With rev-vdW-DF2//r2SCAN+rVV10, we obtain for an inhibitor layer of methanesulfonic acid (bound by MeSO3H + OH* → CH3SO3* + H2O) on SiOCH, modeled as methylated amorphous SiO2 with 2.8 Si-CH3 and 1.4 OH per nm² (slab cell with a surface area of 1.45 nm²) (remark: r2SCAN+rVV10 missed its lab check on layers' densities and losses; another form might fill its gaps; one patch of a glass that a learned potential made; the slab may have a lower form) a saturation coverage (until sites run out or further molecules gain over 0.5 eV less than the first) of 0.7 molecules per nm².

Calculations on an inhibitor layer of 1-hexyne (bound by BuCCH → C6H9* + ½ H2) on clean W(110) surface (slab cell with a surface area of 1.48 nm²) with r2SCAN+rVV10 (remark: this method missed its lab check on layers' densities and losses; the full layer's count is a toss-up) yield a saturation coverage (until sites run out or further molecules gain over 2.0 eV less than the first) of 6.1 molecules per nm².